- SrLaBi2S6 (#14): r²SCAN+rVV10 volume 24.8 Å³ per atom
- BaPd2Sb2 (#139): r²SCAN+rVV10 states at Fermi level with spin-orbit coupling 0.39 per eV per atom
- YAuSi (#187): DFT (r2SCAN) interband ε2 (0.5 eV) 10, interband ε2 (0.75 eV) 20, interband ε2 (1 eV) 22, interband ε2 (1.25 eV) 24, interband ε2 (1.5 eV) 19, interband ε2 (2 eV) 11
- MgNiIrIn (#216): DFT (r2SCAN) mean Bader basin volume (Mg) 5.2 Å³, mean Bader basin volume (Ni) 15.1 Å³, mean Bader basin volume (Ir) 25.0 Å³, mean Bader basin volume (In) 15.7 Å³
- La3RhSn3 (C2/m): DFT (r2SCAN) largest spin moment within a sphere 0.21 μB
- Sr2Rh3Sn (#166): DFT (r2SCAN) volume 20.6 Å³ per atom
- Cs2KPuBr6 (#225): r²SCAN+rVV10 mean electron mass 42.00 electron masses
- TlGaGeTe3 (Cmcm): r²SCAN+rVV10 states at the Fermi level 0.015 per eV per atom
- Ba3CuAg (C2/m): r²SCAN+rVV10 elastic constant (C11) 22.9 GPa, elastic constant (C12) 8.7 GPa, elastic constant (C13) 9.4 GPa, elastic constant (C22) 30.9 GPa, elastic constant (C23) 7.0 GPa, elastic constant (C33) 26.7 GPa
- ZnInVCl6 (#5): r²SCAN+U+rVV10 shifted to the HSE06 gap calculated onset above band gap 0.19 eV, onset of direct absorption at 10 per μm 1.86 eV, direct absorption at 589 nm 11 per μm, efficiency of an ideal solar cell 0.5 μm thick by direct absorption 21.2 %
- LaPtAl2Ge (#107): DFT (r2SCAN) plasma frequency 3.77 eV, rms Fermi velocity 6.60 ×10⁵ m/s, resistivity times mean free path 23.8 ×10⁻¹⁶ Ω m², lowest plasma frequency 3.54 eV, highest plasma frequency 3.88 eV, resistivity times mean free path along best axis 23.6 ×10⁻¹⁶ Ω m²
- SrHgO2 (#166): DFT (r2SCAN) mean Bader charge (Sr) 1.63 e, mean Bader charge (Hg) 0.77 e, mean Bader charge (O) -1.20 e